Calculated properties

When Pd7Sn [#225] is calculated with r²SCAN, the permittivity at 633 nm (ε1) is -12 and the permittivity at 633 nm (ε2) is 20.
As measured, MgO (Fm-3m) has a band gap of 8.0 eV (probably optical gap). As measured, MgO (magnesia, Fm-3m) has a band gap of 7.8 eV. When MgO [P63/mmc] is calculated with HSE, the calculated least direct gap is 6.02 eV and the calculated band gap with spin-orbit coupling is 6.01 eV.
We ran r²SCAN on AlAu6Pd [#38] and found that its elastic constant (C11) is 165 GPa, its elastic constant (C12) is 154 GPa, its elastic constant (C13) is 146 GPa, its elastic constant (C22) is 186 GPa, its elastic constant (C23) is 119 GPa and its elastic constant (C33) is 181 GPa.
We ran r²SCAN on CrSiV6 [#200] (remark: metallic, and in good metals electrons carry most of the heat) and found that its bulk over shear modulus is 1.81, its longitudinal sound speed is 7.22 km/s, its transverse sound speed is 4.08 km/s, its mean sound speed is 4.53 km/s, its Debye temperature is 576 K and its minimum lattice thermal conductivity is 1.6 W/(m K).
When Cl2GeI2K2 [#139] is calculated with r2SCAN+rVV10, the mean Bader charge (K) is 0.86 e, the mean Bader charge (Ge) is 1.03 e, the mean Bader charge (I) is -0.67 e and the mean Bader charge (Cl) is -0.71 e.
When Mn2SeTe2 [#166] is calculated with r2SCAN+rVV10, the states at Fermi level with spin-orbit coupling is 0.30 per eV per atom.
We ran r2SCAN+U on CrMoO7V [#2] and found that its mean spins with what they induce (Cr) is 3 μB.
When AuRu4Ti5 [#123] is calculated with r²SCAN, the states at the Fermi level per eV per atom of its element (Ti 3d) is 0.60, the states at the Fermi level per eV per atom of its element (Ru 4d) is 0.17 and the states at the Fermi level per eV per atom of its element (Au 5d) is 0.15.
We ran r2SCAN+U on NiO7P2Zn [#2] and found that its electron density of states mass is 9.8 m_e, its effective density of conduction states at 300 K is 7.6e+20 per cm³, its distance to the next conduction band of its spin is 0.05 eV, its hole mass is 26 m_e, its hole density of states mass is 16 m_e and its effective density of valence states at 300 K is 1.7e+21 per cm³.
We ran r²SCAN on Ge2Mg2Pt3 [#160] and found that its states at the Fermi level per eV per atom of its element (Pt 5d) is 0.59, its states at the Fermi level per eV per atom of its element (Ge 4s) is 0.23 and its states at the Fermi level per eV per atom of its element (Ge 4p) is 0.65.
We ran r²SCAN on TiVAl2 [P4/mmm] and found that its volume is 15.4 Å³/atom.
When AgCa6RhSr2 [#225] is calculated with r²SCAN, the plasma frequency is 3.18 eV, the rms Fermi velocity is 5.38 ×10⁵ m/s, the resistivity times mean free path is 27.3 ×10⁻¹⁶ Ω m² and the spin polarisation of current is -24 %.